With r2SCAN meta-GGA, we obtain for rhombohedral Zn5In4N6 (R-3m, no. 166) a net magnetization of 0.00 μB per atom.
Calculations on Ac3AlSe6 (Cmc21) with r2SCAN meta-GGA yield a net magnetization of 0.00 μB per atom.
Calculations on cubic NaSrSb (F-43m, no. 216) with r2SCAN+rVV10 yield a net magnetization of 0.00 μB per atom.
With r2SCAN+rVV10, we obtain for tetragonal NbPt3 (I4/mmm, no. 139) a net magnetization of 0.00 μB per atom.
With r2SCAN meta-GGA, we obtain for cubic Ag4MoTeO8 (F-43m, no. 216) a net magnetization of 0.00 μB per atom.
Calculations on Nb4RuRh3Ge4 (P-43m) with r2SCAN meta-GGA yield a net magnetization of 0.00 μB per atom.
Calculations on N-melilite (Y2Si3O3N4) with DFT (PBEsol) yield a net magnetization of 0.00 μB per atom.
With r2SCAN meta-GGA, we obtain for tetragonal BaSrRu2Rh2As4 (P-4m2, no. 115) a net magnetization of 0.00 μB per atom.
Calculations on trigonal HgF2 (P-3m1, no. 164) with r2SCAN+D4 yield a net magnetization of 0.00 μB per atom.
Calculations on rhombohedral MgSbTe3 (R3m, no. 160) with r2SCAN meta-GGA yield a net magnetization of 0.00 μB per atom.
With r2SCAN+rVV10, we obtain for Na2Zn5S6 (P-4m2) a net magnetization of 0.00 μB per atom.
With HSE06 hybrid DFT, we obtain for rhombohedral Bi2(CO3)3 (R-3c, no. 167) a net magnetization of 0.00 μB per atom.
With r2SCAN meta-GGA, we obtain for Na2GeTeO6 (R3) a net magnetization of 0.00 μB per atom.
With r2SCAN meta-GGA, we obtain for rhombohedral PbScIn5Hf(BO3)8 (R3, no. 146) a net magnetization of 0.00 μB per atom.
Calculations on orthorhombic Mg3CuAu9Zn7 (Pmmm, no. 47) with r2SCAN meta-GGA yield a net magnetization of 0.00 μB per atom.
Calculations on monoclinic Tl2TiO3 (P21/m, no. 11) with r2SCAN meta-GGA yield a net magnetization of 0.00 μB per atom.
Calculations on hexagonal ordered In0.25Al0.75S (P63/mmc, no. 194) with r2SCAN+rVV10 yield a net magnetization of 0.00 μB per atom.
Calculations on orthorhombic Tm2Hf2O7 (Ama2, no. 40) with r2SCAN meta-GGA (remark: 4f moments left out) yield a net magnetization of 0.00 μB per atom.
Calculations on hexagonal Rb5Ti4O6F9 (P63/mmc, no. 194) with HSE06 hybrid DFT yield a net magnetization of 0.00 μB per atom.
With r2SCAN meta-GGA, we obtain for FeHf29N40 (C2/m) a net magnetization of 0.00 μB per atom.
Calculations on IrAsTe (P213) with r2SCAN+rVV10 yield a net magnetization of 0.00 μB per atom.
With r2SCAN meta-GGA, we obtain for tetragonal Mo2NiRu (I4/mmm, no. 139) a net magnetization of 0.00 μB per atom.
With r2SCAN meta-GGA, we obtain for orthorhombic SnAs2O7 (P212121, no. 19) a net magnetization of 0.00 μB per atom.
Calculations on tetragonal NbRh5P (P4/mmm, no. 123) with r2SCAN meta-GGA yield a net magnetization of 0.00 μB per atom.
With r2SCAN meta-GGA, we obtain for Ga2S3 (I4cm) a net magnetization of 0.00 μB per atom.
Calculations on tetragonal Sr2ZnGaAsO3 (P4/nmm, no. 129) with r2SCAN meta-GGA yield a net magnetization of 0.00 μB per atom.
With HSE06 hybrid DFT, we obtain for rhombohedral AlAsO3 (R-3, no. 148) a net magnetization of 0.00 μB per atom.
Calculations on rhombohedral Li2Be8C3N2 (R-3m, no. 166) with r2SCAN meta-GGA yield a net magnetization of 0.00 μB per atom.
With r2SCAN meta-GGA, we obtain for rhombohedral GeAs (R-3, no. 148) a net magnetization of 0.00 μB per atom.
With r2SCAN+rVV10, we obtain for monoclinic Cs3LiCu2MgTe4 (C2/m, no. 12) a net magnetization of 0.00 μB per atom.
Calculations on tetragonal SmSn2O3Cl (P4/nmm, no. 129) with r2SCAN+rVV10 (remark: 4f moments left out) yield a net magnetization of 0.00 μB per atom.
With r2SCAN meta-GGA, we obtain for hexagonal Ti2AuO (P63/mmc, no. 194) (remark: the magnetic order is undecided) a net magnetization of 0.06 μB per atom.